First-principles data

With r2SCAN on r2SCAN+rVV10 geometries, we obtain for a surface Hf atom (bonded to 6 O, and to O of the adsorbate; 1.6 Å below the adsorbate-free surface's top heavy atom) beside reacted atomic O (turned into H2NO (with NH2 from the slab, on Hf)) on amine-functionalized monoclinic HfO₂(001) bearing 3.8 bridging NH₂ and 3.8 bridging OH groups per square nanometer (0.95 nm⁻² coverage) (remark: the surface is metastable, as it has a lower form; other products may be lower) a ground-state partial charge on Hf from Bader analysis of 2.63 e and a Bader charge on Hf in the core-hole state, including the charge of the hole of 2.77 e.